Within r²SCAN ΔSCF on r²SCAN+rVV10 geometries, a surface O atom (bonded to H and Si, and to Al of the adsorbate; 3.4 Å below the adsorbate-free surface's top heavy atom) beside intact adsorbed AlEt3 on α-cristobalite SiO2(101) surface with 2.4 OSi(CH3)3 and 2.4 OH groups per nm² (surface concentration Γ = 0.61 nm⁻²) (remark: its lab check passed, but had no case like this; one of several forms of this termination) is found to have an O 1s binding energy (referenced to the vacuum level of the adsorbate-free surface, calibrated to one measured line) of 538.85 eV, an O 1s BE shift from the substrate signal of 1.59 eV, an initial-state contribution to the O 1s core-level shift relative to the substrate peak of 1.43 eV and a final-state (screening) contribution to the O 1s binding energy shift from the substrate line of 0.16 eV.